TaNiP in Pnma; PET-OMat-S (machine-learned potential); ΔH$_{f}$: -0.78 eV per atom
orthorhombic TaMo$_{7}$W in No. 44; PBEsol; ΔH$_{f}$: -0.07 eV per atom
rhombohedral LaH$_{2}$Cl in No. 166, nanosheet, 1 layer; PET-OMat-S+D3(BJ) (machine-learned potential); ΔH$_{f}$: -1.35 eV per atom
ZrPtSi2 in Cmcm; PBEsol; ΔH$_{f}$: -0.91 eV per atom
FeCo3B2 in Fmm2; RPA@PBEsol (remark: doubtful: it includes the strain energy of another functional's geometry); ΔH$_{f}$: -0.19 eV per atom
La4PdPt3P2As2O4 in Fmm2; MS-B86bl (remark: doubtful: it includes the strain energy of another functional's geometry); ΔH$_{f}$: -1.91 eV per atom
monoclinic Nb$_{3}$CN$_{2}$ in No. 4; r2SCAN+D3(BJ); ΔH$_{f}$: -1.14 eV per atom
rhombohedral Ir$_{4}$SbAs$_{3}$S$_{4}$ in No. 146; r²SCAN; ΔH$_{f}$: -0.66 eV per atom
orthorhombic InGa$_{4}$Te$_{7}$ in No. 31; vdW-DF3-opt2 (remark: doubtful: it includes the strain energy of another functional's geometry); ΔH$_{f}$: -0.20 eV per atom
monoclinic Zr$_{4}$AsSe$_{3}$S$_{2}$ in No. 12; r²SCAN; ΔH$_{f}$: -1.59 eV per atom
W2MoSe2S2Te2 in Cm; PET-OMAD-S+D3(BJ) (machine-learned potential); ΔH$_{f}$: -0.57 eV per atom
monoclinic NaSnF$_{2}$Br in No. 11; LDA (remark: doubtful: it includes the strain energy of another functional's geometry); ΔH$_{f}$: -2.22 eV per atom
FeNi3P2 in C2/c; LDA (remark: doubtful: it includes the strain energy of another functional's geometry); ΔH$_{f}$: -0.54 eV per atom
orthorhombic TaTi$_{2}$Fe$_{3}$As$_{3}$ in No. 38; LDA (remark: doubtful: it includes the strain energy of another functional's geometry); ΔH$_{f}$: -0.72 eV per atom
triclinic W$_{4}$Al$_{3}$InO$_{16}$ in No. 2; PBEsol; ΔH$_{f}$: -2.29 eV per atom
VCr4Al in P4/mmm; r²SCAN (remark: doubtful: it includes the strain energy of another functional's geometry); ΔH$_{f}$: 0.00 eV per atom